Computed values

We ran RPBE ΔSCF on r2SCAN+rVV10 geometries on a C atom (bonded to 3 H and C; one of 2 alike) of intact adsorbed tricarbonyl(2,3-dimethylbutadiene)ruthenium on O-precovered Ru(0001) (0.25 ML, hcp sites, 2×2) (at a coverage of 0.99/nm²) (remark: its lab check passed, but had no case like this; at best metastable, as a reacted form is lower; the hole is probably overscreened in this small cell) and found that its Fermi-referenced C 1s XPS binding energy calibrated to a single measured peak is 285.00 eV.
When a C atom (in a molecule with no bond to the surface; bonded to N and 2 C; C-N 1.38 Å, C-C 1.40 to 1.41 Å) of intact adsorbed benzotriazole on amorphous SiO2 with a surface Si-CH3 density of 4.1 nm⁻² (at a coverage of 0.69/nm²) is calculated with r2SCAN ΔSCF on r2SCAN+rVV10 geometries (remark: its lab check passed, but had no case like this; one small patch, and a learned potential made the glass), the C 1s core ionization energy (relative to the vacuum level of the surface with no adsorbate, calibrated using one experimental peak) is 289.97 eV.
When a C atom (bonded to 2 F and C, and to Mo of the surface) of intact adsorbed hexafluorobutadiene on adsorbate-free Mo (110) facet (at a coverage of 0.89/nm²) is calculated with RPBE ΔSCF on r2SCAN+rVV10 geometries (remark: its lab check passed, but had no case like this; at best metastable, as a reacted form is lower), the Fermi-referenced C 1s XPS binding energy calibrated to a single measured peak is 287.45 eV.
We ran HSE06 ΔSCF on r2SCAN+rVV10 geometries on a C atom (bonded to 3 H and N; one of 8 alike) of intact adsorbed Ti(NMe2)4 on amorphous Si3N4 with 4.3 NH2 and 4.3 NH per nm² (coverage 0.86 per nm²) (remark: its lab check passed, but had no case like this; one small patch, and a learned potential made the glass; the surface is metastable, as it has a lower form; partly dissociated, with a bond stretched by over 18%; a bond of the surface opens) and found that its C 1s core ionization energy (relative to the vacuum level of the surface with no adsorbate, calibrated using one experimental peak) is 290.03 eV.